Computed values

r2SCAN run on TaW₃ (P4/mmm) finished: resistivity at 300 K with current parallel to a = 4.2 uOhm cm, ρ (I ∥ c) at 300 K = 4.2 uOhm cm
r²SCAN+U run on MgNiSi2O6 (C2/c) finished: magnetization M = 0.00 μB per atom